{"formula": "SiC₇", "sg": "P-43m, cubic", "xc": "PET-MAD-S 1.6 (machine-learned potential)", "G_H [GPa]": 357.6, "VRH Young's modulus [GPa]": 806.6, "elastic modulus C11 [GPa]": 770.2, "elastic modulus C12 [GPa]": 156.8, "elastic modulus C44 [GPa]": 396.1, "ν (Hill average)": 0.128}
{"formula": "In₄GaP₂Sb₃", "sg": "R3m, rhombohedral", "case": "+2.4% [0001] uniaxial strain", "xc": "GGA-PBE", "calculated bandgap energy [eV]": 0.00}
{"formula": "Co₃Ni", "sg": "P6₃/mmc, hexagonal", "xc": "PET-OMat-S (machine-learned potential)", "energy relative to the P2/m phase [meV per atom]": -10.89}
{"formula": "HfNb₃C₄", "sg": "Pmmn, orthorhombic", "xc": "MACE-MPA-0 (machine-learned potential)", "formation energy from the elements [eV/atom]": -0.59}
{"formula": "SiGe", "sg": "P3m1, trigonal", "case": "+3% biaxial (11-20) strain at constant perpendicular cell length", "xc": "GGA-PBEsol", "remark": "doubtful", "strain energy [meV per atom]": 22.51}
{"formula": "YAgSeTe", "sg": "R3m, rhombohedral", "xc": "PET-OMat-S+D3(BJ) (machine-learned potential)", "formation energy from the elements [eV/atom]": -1.02}
{"formula": "moschelite (HgI)", "xc": "DFT-LDA", "conduction-band effective mass [m_e]": 0.15}
{"formula": "Mg₂TiGeO₆", "sg": "R3, rhombohedral", "xc": "GW (G0W0@PBE)", "calculated bandgap energy [eV]": 5.30}
{"formula": "HFeS2", "sg": "Cmcm", "case": "at 9 GPa", "xc": "GGA-PBEsol", "remark": "doubtful", "longest H bond length in the first coordination shell [Å]": 1.585, "change in cell volume [%]": -6.679}
{"formula": "TiGeSi", "sg": "C2/c, monoclinic", "xc": "r²SCAN", "calculated bandgap energy [eV]": 0.00}
{"formula": "GaAs", "sg": "P6₃mc, hexagonal", "case": "same cell size and shape as InAs", "xc": "PBEsol+D3(BJ)", "remark": "doubtful", "G_H [GPa]": 30.93, "VRH Young's modulus [GPa]": 66.06, "elastic modulus C11 [GPa]": 68.96, "elastic modulus C12 [GPa]": 8.49, "elastic modulus C13 [GPa]": -1.39, "elastic modulus C33 [GPa]": 79.94, "lab value": "unstrained GaAs (F-43m): Young's modulus = 118 GPa; unstrained GaAs (zincblende, F-43m): shear modulus = 48.8 GPa (isotropic polycrystal average)"}
{"formula": "CoCuAl₂", "sg": "P4/mmm, tetragonal", "case": "2.5 GPa", "xc": "GGA-PBE", "change in cell volume [%]": -1.699}
{"formula": "Sr₂ZrNbO₆", "sg": "P4/mmm, tetragonal", "xc": "GGA-PBE", "remark": "doubtful: it includes the strain energy of another functional's geometry", "formation energy from the elements [eV/atom]": -2.99}
{"formula": "CuInC2O6", "sg": "R-3", "case": "at 4.5 GPa", "xc": "GGA-PBEsol", "mean atomic volume [Å3/atom]": 9.9}
{"formula": "AgZn₃", "sg": "P-6m2, hexagonal", "case": "+3.6% biaxial (0001) strain at constant perpendicular cell length", "xc": "optB88-vdW", "mean in-plane stress (negative in compression) [GPa]": 4.397}
{"formula": "Pb₃Cu₃Sb₂WO₁₄", "sg": "P321, trigonal", "xc": "GGA-PBE", "theoretical density [g/cc]": 6.777, "average nearest-neighbour interatomic distance [Å]": 1.978, "lattice constant a [Å]": 8.721, "lattice constant c [Å]": 5.445, "average distance from the Cu site to its 4 nearest neighbors [Å]": 1.981}